First-principles data

GGA-PBE run on TaRuNi2 (No. 123) finished: softest optical mode frequency at q = 0 (negative if unstable) = 136.1 cm-1
GGA-PBE run on ordered Sn0.5Si0.5C4 (No. 1), P1 ordered phase, 60% dissimilar pairs (remark: doubtful: it includes the strain energy of another functional's geometry) finished: energy relative to the Cm ordering = 25.15 meV atom⁻¹
GGA-PBEsol run on willemite-II trisilicon tetranitride (No. 220) finished: calculated E_g = 3.95 eV [experiment: Si3N4 (amorphous): band gap 5.0 eV (stoichiometric)]
PET-OMAD-S+D3(BJ) (machine-learned potential) run on ordered In0.5Ga0.5Te (No. 187) finished: atomic volume = 30.3 Å³ per atom